orthorhombic NiZr3Ge2 (Pnma, orthorhombic) was studied in r2SCAN meta-GGA, where its mean atoms-in-molecules (AIM) charge on Zr equals 1.39 e, its mean atoms-in-molecules (AIM) charge on Ni equals -1.05 e and its mean atoms-in-molecules (AIM) charge on Ge equals -1.56 e.

Within r2SCAN meta-GGA, Sc6Sn2O (Fm-3m) is found to have an optical reflectivity R at 450 nm of 41 %, an optical reflectivity R at 550 nm of 40 %, an optical reflectivity R at 633 nm of 38 % and an optical reflectivity R at 650 nm of 36 %.

Within r2SCAN+rVV10, monoclinic NiCaSr (P21/m, monoclinic) is found to have a NN Ni–Ni separation of 2.34 angstrom, a shortest Ca–Ni bond length of 2.86 angstrom and a shortest Sr–Ni bond length of 3.06 angstrom.

orthorhombic Sn9Al4Ba7 (Fmm2, orthorhombic) was studied in r2SCAN meta-GGA, where its barium 5p occupation number per atom equals 6.0, its Ba 5p-band center vs. E_F (occupied states) equals -14.14 eV, its aluminum 3p occupation number per atom equals 2.4, its Al 3p-band center vs. E_F (occupied states) equals -3.25 eV, its tin 5s occupation number per atom equals 1.5 and its Sn 5s-band center vs. E_F (occupied states) equals -7.33 eV.

triclinic C9H6N2OS2 (P-1, triclinic) was studied in r2SCAN+rVV10, where its formation energy relative to the convex hull equals 231 meV atom⁻¹, its crystal binding energy relative to isolated atoms equals 5.15 eV per atom and its density ρ equals 1.66 g/cc.

orthorhombic In7La3 (Cmmm, orthorhombic) was studied in r2SCAN meta-GGA, where its indium 5p occupation number per atom equals 1.8 and its In 5p-band center vs. E_F (occupied states) equals -2.30 eV.

Within r2SCAN meta-GGA, cubic Fe4YSb12 (Im-3, cubic) is found to have a N(E_F) of 0.22 per eV per atom.

The Mössbauer signal from 193Ir nuclei in monoclinic IrNa5O6 (C2/m, monoclinic) was studied in r2SCAN meta-GGA, where its Ir Mössbauer isomer shift with respect to iridium metal equals 1.57 mm/s.

Within r2SCAN+U, Ag4NiF6 (P4/mnc) is found to have a computed band gap of 1.17 eV.

tetragonal SnZrSc2 (P4/mmm, tetragonal) was studied in r2SCAN meta-GGA, where its mean interband ε″ (800–2500 nm) equals 34.

Within r2SCAN meta-GGA, monoclinic Sc4Se3S2 (C2/m, monoclinic) is found to have a dip position in the reflection spectrum of 700 nm and a dip reflectivity R_dip of 8 %.

orthorhombic GaMgSb (Pnma, orthorhombic) was studied in HSE06 hybrid DFT, where its computed band gap equals 0.00 eV.

Within r2SCAN meta-GGA, Y4Co3Ga16 (P4/mmm) is found to have an average Bader volume of Y of 15.0 Å3, an average Bader volume of Co of 14.3 Å3 and an average Bader volume of Ga of 18.2 Å3.

KNaZnCl4 (P21/m) was studied in r2SCAN+rVV10, where its m*_h,b equals 0.65 mₑ, its effective mass of holes at 11° to the bc-plane normal equals 15 mₑ and its m* of holes at 11° from the c-axis equals 26 mₑ.

Within r2SCAN+U, CuCd2V2O8 (P-1) is found to have an atomic volume of 13.1 Å3/atom.

Within r2SCAN+rVV10, monoclinic SrAs3 (strontium triarsenide) (C2/m, monoclinic) is found to have an average electron effective mass of 0.32 mₑ.

Within r2SCAN meta-GGA, NbFeRuIr (Pmmm) is found to have an atomic volume of 14.3 Å3/atom.

monoclinic AlZn4Ag7 (C2/m, monoclinic) was studied in r2SCAN meta-GGA, where its elastic stiffness C46 equals -15.4 GPa.

monoclinic MnSrK2Br6 (P21/c, monoclinic) was studied in r2SCAN+U+rVV10, where its formation energy relative to the convex hull equals 31 meV atom⁻¹ and its density ρ equals 3.64 g/cc.

monoclinic ZrPr2Cs2Se6 (C2/m, monoclinic) was studied in r2SCAN+rVV10, where its m*_h,b equals 0.50 mₑ, its a-axis hole effective mass equals 0.58 mₑ and its out-of-plane hole effective mass (⊥ ab) equals 15 mₑ.

CaScAu2 (P4/mmm) was studied in r2SCAN meta-GGA, where its electronic density of states N(E_F) with SO coupling equals 0.59 per eV per atom.

Within r2SCAN meta-GGA, Zr6IrZn (R-3) is found to have an electronic density of states N(E_F) with SO coupling of 1.05 per eV per atom and a cohesive energy with SOC of 5.46 eV per atom.

orthorhombic Pb4CaS5 (Immm, orthorhombic) was studied in r2SCAN+rVV10, where its formation energy per atom equals -1.02 eV per atom.

tetragonal Au5Cu4Pt (P4/mmm, tetragonal) was studied in r2SCAN meta-GGA, where its absorption cross section per unit volume of a small sphere in water from 400 to 700 nm equals 26 μm²/μm³ and its absorption cross section per unit volume of a small sphere in water from 700 to 1350 nm equals 3.1 μm²/μm³.

tetragonal SnZrTe (I4/mmm, tetragonal) was studied in r2SCAN meta-GGA, where its maximum ρλ over the transport axes equals 47.6 ×10⁻¹⁶ Ω m².

Sc2PtCu (P4/mmm) was studied in r2SCAN meta-GGA, where its unscreened plasma frequency equals 5.79 eV, its rms band velocity at the Fermi level equals 5.85 ×10⁵ m/s, its bulk resistivity × electron mean free path equals 8.99 ×10⁻¹⁶ Ω m², its min. plasma freq. equals 5.57 eV, its maximum plasma energy ħω_p equals 6.20 eV and its ρλ along the most favorable axis equals 8.25 ×10⁻¹⁶ Ω m².

Within r2SCAN meta-GGA, tetragonal Cu3Sr2BaO6 (P4/mmm, tetragonal) is found to have a total magnetic moment per atom of 0.00 Bohr magnetons per atom.

Within r2SCAN meta-GGA, hexagonal Mn5Dy12C15 (P-62m, hexagonal) (remark: 4f moments left out) is found to have a fractional change in magnetic moment per fractional change in volume of 3.98 and a bulk modulus of 121 GPa.

Within r2SCAN meta-GGA, cubic V2SnO7 (Pa-3, cubic) is found to have an elastic stiffness C11 of 129 GPa, an elastic stiffness C12 of 36.6 GPa and an elastic stiffness C44 of 24.8 GPa.

Zn2Si2As3P (C2) was studied in r2SCAN meta-GGA, where its energy separation between the two highest valence bands equals 0.07 eV.

orthorhombic Al5IrRhLa (Imm2, orthorhombic) was studied in r2SCAN meta-GGA, where its elastic stiffness C11 equals 163 GPa, its elastic stiffness C12 equals 73.1 GPa, its elastic stiffness C13 equals 53.4 GPa, its elastic stiffness C22 equals 186 GPa, its elastic stiffness C23 equals 83.2 GPa and its elastic stiffness C33 equals 135 GPa.

Within r2SCAN+rVV10, monoclinic NiTeSe (Cm, monoclinic) is found to have an absorption cross section per unit volume of a small sphere in water from 400 to 700 nm of 19 μm²/μm³ and an absorption cross section per unit volume of a small sphere in water from 700 to 1350 nm of 4.4 μm²/μm³.